Computed values

face-centered cubic Au, vacancy-mediated Mo diffusion on the Au sublattice, path: the lowest for long-range travel
functional: GGA-PBEsol
remark: it may have changed its form; this method missed its lab check
diffusion barrier with -2% equibiaxial strain applied in the (111) plane (most favourable orientation): 1.669 eV